Simulation summary

Formula	Space group	System	Functional	Remark	Substitution energy [eV]
rock-salt MgSe	Fm-3m	Lu substituting for Mg, 1 in 27	r2SCAN+SOC	doubtful	-0.22
Cd6ZnS4Se3	R3m, #160	As at the S position (site 3 of 4), 1 in 12	vdW-DF3-opt1	-	2.38
A15 V3Ge	-	Pd at the Ge position, 1 in 8	optPBE-vdW	doubtful: it includes the strain energy of another functional's geometry	0.65
ZrNb3N4	P-6m2, #187	F at the N position (next to 6 Nb), 1 in 16	BEEF-vdW	doubtful: it includes the strain energy of another functional's geometry	1.34
Y2C3N6	C2/m, #12	Ag at the Y position, 1 in 6	DFT-HSE06	doubtful: it includes the strain energy of another functional's geometry	10.26
B6As5Sb	Pm	Si substituting for B (site 6 of 6), 1 in 24	DFT-r2SCAN	doubtful	1.89
LaIr2B2N	I4/mmm	Pb substituting for Ir, 1 in 10	DFT-r2SCAN	-	4.48
pilsenite (Bi4Te3)	R-3m	Pb substituting for Bi (6-fold site), 1 in 16	DFT-HSE06	-	-0.38
NiO2	-	F substituting for O in a sheet, 1 in 24	r2SCAN+rVV10	-	-0.83
MgTiTa	P4/nmm	Sc substituting for Ta, 1 in 8	DFT-r2SCAN	-	0.64
beta-MoGe2	I4/mmm	Au substituting for Mo, 1 in 16	DFT-r2SCAN	-	2.78
InGa2AlSb4	I-42m	B substituting for Al, 1 in 5	DFT-PBEsol	-	1.55
Al8PAs3Sb4	Pm	Sn substituting for Al (site 7 of 8), 1 in 16	optB86b-vdW	doubtful: it includes the strain energy of another functional's geometry	1.25
IrCo2Ni	P4/mmm	Rh substituting for Co, 1 in 16	DFT-r2SCAN	-	0.28
Ca3Ga2Ge4	C2/m	As substituting for Ge (next to 1 Ga and 2 Ge), 1 in 12	optPBE-vdW	doubtful: it includes the strain energy of another functional's geometry	-0.16
IrNi3	P4/mmm, #123	Pt at the Ir position, 1 in 8	SevenNet-l3i5 (machine-learned potential)	-	-0.19
TiPtS2Se2	Pm, #6	I at the Se position (next to 1 Pt and 2 Ti), 1 in 8	optB88-vdW	doubtful: it includes the strain energy of another functional's geometry	0.01
BeCu2SnTe4	I-4, #82	S at the Te position, 1 in 16	DFT-r2SCAN	-	-0.45
Y3Si2	P4/mbm, #127	Gd at the Y position (4-fold site), 1 in 18	DFT-PBEsol	-	0.15
Ge5Si7	P-4m2, #115	Sn at the Si position (site 1 of 4), 1 in 28	DFT-r2SCAN	-	0.42
YScN2	P2/m	P substituting for N (site 2 of 4), 1 in 12	N12	doubtful: it includes the strain energy of another functional's geometry	1.90
V4MnAl	P4/mmm, #123	Nb at the vanadium position (next to 4 Al, 1 Mn and 9 V), 1 in 16	MS0	doubtful: it includes the strain energy of another functional's geometry	0.27
dicalcium cuprate (Ca2CuO3)	Immm, #71	Na at the Ca position, 1 in 10	BEEF-vdW	doubtful: it includes the strain energy of another functional's geometry	2.98
CoNi3GeSi3	Pmm2	Au substituting for Ni (10-fold site), 1 in 12	BEEF-vdW	doubtful: it includes the strain energy of another functional's geometry	1.83
RhNi3Al4	P4/mmm, #123	Co at the Ni position (site 1 of 2), 1 in 12	DFT-PBEsol	-	0.17
gamma′-trinickel aluminide	-	Nb at the Al position, 1 in 8	DFT-HSE06	-	0.88
Ga3Bi	P4mm, #99	Sb at the Bi position, 1 in 8	optB88-vdW	doubtful: it includes the strain energy of another functional's geometry	0.01
CZTS (Cu2ZnSnS4)	I-42m, #121	As at the Sn position, 1 in 4	DFT-HSE06	doubtful: it includes the strain energy of another functional's geometry	2.05
Ti2ZnN MAX phase	-	Cr at the Zn position, 1 in 8	DFT-HSE06	-	0.98
KTlCl2	P4/mmm, #123	Sr at the K position, 1 in 8	DFT-PBEsol	-	-0.23
beta-diniobium carbide	-	Na at the Nb position, 1 in 18	r2SCAN+SOC	doubtful: it includes the strain energy of another functional's geometry	4.04
ScFe4Ga	F-43m, #216	Co at the Fe position, 1 in 16	DFT-PBEsol	-	-0.16